DFT results

WN (tungsten mononitride) (space group Pm-3m), C at a vacancy trap on the N sublattice by PBEsol on rescaled r2SCAN geometries (remark: not checked against measurements) → log10 of the vacancy concentration per host atom required to trap 50% of the C at 100 °C -14.7, log10 of the vacancy concentration per host atom required to trap 50% of the C at 400 °C -8.5, log10 of the vacancy concentration per host atom required to trap 50% of the C at 800 °C -5.6